HSE gives oxygen vacancy near the a-La₂O₃/a-HfO₂ interface (2.2 Å from interface 2 in a-HfO₂, coordinated by 4 Hf) (remark: one site in one model) a net magnetic moment (spin only) in charge state -1 of 1 μ_B, a shortest distance between Hf atoms on opposite sides of the vacancy, charge state -1 of 3.21 Å and a highest Hirshfeld atomic spin density, on Hf, q = -1 of 0.34 μ_B.
HSE gives an O vacancy with added H near the interface of amorphous SiO2 on amorphous InGaZnO4 (0.1 Å into the amorphous SiO2 from interface 2) (remark: one site in one model) a net magnetic moment (spin only) in charge state -1 of 0.00 μ_B, a distance from the H atom to its nearest bonded neighbor, Si, in the -1 charge state of 1.490 Å and an intrinsic atomic orbital (IAO) partial charge of H in charge state -1 of -0.23 e.
HSE gives oxygen vacancy (V_O) in the vicinity of the HfSiO₄/Si(001) interface (amorphous HfSiO₄ side, 2.7 Å from Si/HfSiO₄ interface 1 at the upper Si(001) face, site with 2 Hf and 1 Si as bonded neighbors) (remark: one site in one model) a net magnetic moment (spin only) in charge state +1 of 1 μ_B, a shortest distance between Hf atoms on opposite sides of the vacancy, charge state +1 of 3.38 Å and a highest Hirshfeld atomic spin density, on Hf, q = +1 of 0.43 μ_B.
r²SCAN+rVV10 predicts that one O atom on free-standing monolayer h-BN with a vacancy cluster of one N and its three nearest neighbours (TS geometry for crossing the membrane) (remark: bonds of the sheet break open) has a total spin magnetic moment of 0.00 μ_B.